Within r2SCAN+rVV10, the GaN(10-10)-supported Pd_3 cluster (bare support) (minimum-energy piled-up or vertical arrangement) is found to have a shortest Pd-Pd distance within the cluster of 2.54 Å, a shortest distance to a surface N atom of 2.12 Å, a net Bader charge on the cluster of -0.04 e, a net Hirshfeld spin moment on the cluster of 1.7 μB and an adhesion energy against the free cluster frozen in this shape (positive if bound) of 4.44 eV.
P42/nmc tetragonal Hf0.5Zr0.5O2, Ba on 3.12% of cation sites, compensating O vacancies on 1.56% of O sites (polar-phase (001) in-plane lattice, ε∥ = -2%, this phase in its lowest-energy epitaxial orientation, single quasirandom Zr16Hf15BaO63 supercell) was studied in r2SCAN+rVV10 (remark: not checked against measurements; the tetragonal cell is distorted, and is tetragonal only on average), where its mean optical permittivity equals 4.91.
Within DFT-r2SCAN, an O atom (bonded to 1 In, 2 Ga and 1 Zn; 2.69 Å from the defect) at interstitial H (charge -1; as a hydroxyl; nearest metals Ga at 2.5 Å, Ga at 2.6 Å, Zn at 2.6 Å, In at 2.7 Å and Ga at 2.8 Å) in amorphous InGaZnO4 generated with a cooling rate of 270 K/ps (remark: not checked against measurements; a learned potential made the glass; it may ionize in a larger cell; metals trap two of the electrons, and in HSE06 such forms are almost never as stable as charge +1; includes a lasting rearrangement of the glass; without the cell's charged background, about 0.2 eV higher per unit of positive charge; with the core hole its sign may differ) is found to have an initial-state O 1s binding-energy shift (relative to its element's mean in the defect-free film) of 0.33 eV and an initial-state O 1s binding-energy shift (relative to the same atom without the defect) of 0.00 eV.
the gas-phase reaction TiCl3(StBu) → TiCl3 + StBu was studied in r2SCAN-D4//PBE0-D3(BJ) (remark: not checked against measurements), where its bond dissociation enthalpy at 298 K equals 288.2 kJ/mol.
Within ωB97M-V//PBE0-D3(BJ), the gas-phase reaction TiH(NMe2)3 → Ti(NMe2)2 + HNMe2 (remark: not checked against measurements; unsure, as CCSD(T) disagrees) is found to have a reaction enthalpy at 298 K of 235.9 kJ/mol, a Gibbs energy of reaction at 298 K and 1 bar of 180 kJ/mol, a Gibbs energy of reaction at 500 K and 1 bar of 142 kJ/mol and a Gibbs energy of reaction at 700 K and 1 bar of 106 kJ/mol.
Within ωB97M-V//ωB97X-D3(BJ), gaseous RhF2 (name: rhodium difluoride) is found to have a ground-state spin multiplicity of 4.
Within r2SCAN-D4//ωB97X-D3(BJ), the reactant complex of the gas-phase reaction Hf(N(CH3)2)3Cp + C6H5OH → Hf(OC6H5)(N(CH3)2)3 + CpH (singlet; second reactant: a molecular model of a phenolic hydroxyl; surface modeled: an oxidised carbon mask, or a resist) (remark: not checked against measurements) is found to have an enthalpy at 298 K relative to the separated reactants of -42.3 kJ/mol.
The band of the O-H stretch of hydrogen-bonded OH bonded to Si (the lower in wavenumber of 2 such; one mode per cell) at the reacting site before the step O-H* + SiMe3(NMe2) → O-SiMe2(NMe2)* + CH4 on amorphous SiO2 surface model (OH coverage = 4.1 nm⁻²) (lateral cell size 1.5 nm²) was studied in r2SCAN+rVV10 (remark: such values missed their lab check in r2SCAN+rVV10; one small patch, and a learned potential made the glass; rough for a hydrogen-bonded group), where its anharmonic wavenumber (Morse estimate) equals 3197 cm-1.
Within transition-state theory on r2SCAN+rVV10, trichloro(cyclopentadienyl)hafnium adsorbed on bare (100) face of TiN (1.16 nm² surface unit cell, gas-phase pressure of 10 Pa) (remark: not checked against measurements) is found to have a log10 of the equilibrium fractional coverage by the intact molecule, ignoring reactions (250 °C) of 0.0.
Within transition-state theory with Eckart tunneling on PBE0-D3(BJ)//ωB97X-D3(BJ), the gas-phase formation of IrH(CO)3 and BH2CH2CHCH2 from Ir(CH2CHCH2)(CO)3 and BH3 via ligand exchange (remark: not checked against measurements; a lower saddle may exist) is found to have a log10 of the rate constant in cm³ molecule⁻¹ s⁻¹ (100 °C, high-pressure limit) of -16.9, a log10 of the rate constant in cm³ molecule⁻¹ s⁻¹ (200 °C, high-pressure limit) of -15.9, a log10 of the rate constant in cm³ molecule⁻¹ s⁻¹ (300 °C, high-pressure limit) of -15.2 and a log10 of the rate constant in cm³ molecule⁻¹ s⁻¹ (400 °C, high-pressure limit) of -14.6.
Within DFT-r2SCAN, an O atom (bonded to 1 Ga and 3 Zn; 2.97 Å from the defect) at an O vacancy (charge +2; the missing O was bonded to 1 In and 3 Zn; nearest metals Zn at 2.0 Å, Zn at 2.0 Å, Zn at 2.3 Å, In at 2.4 Å and In at 3.3 Å) in amorphous In-Ga-Zn-O (In:Ga:Zn = 1:1:2) (remark: such values missed their lab check; a learned potential made the glass; includes a lasting rearrangement of the glass) is found to have a quadrupole coupling C_Q of ¹⁷O of -2.87 MHz and a field-gradient asymmetry η of 0.75.
Within ωB97M-V//r2SCAN+rVV10, the reaction O-H* + SiMe3(NMe2) → O-SiMe3* + HNMe2 (first ligand exchange) on 4H-SiC(0001), with one OH on each top Si atom (0.98 nm² slab cell) (remark: r2SCAN+rVV10 missed its lab check on barriers; on the hexagonally stacked one of this polytype's two terraces) is found to have an activation barrier (from the adsorbed state) of 1.69 eV, a transition-state energy (relative to the separated reactants) of 1.04 eV, a reverse barrier (from the adsorbed products) of 2.17 eV and an overall barrier (largest rise from any state to a later one, desorption included) of 1.69 eV.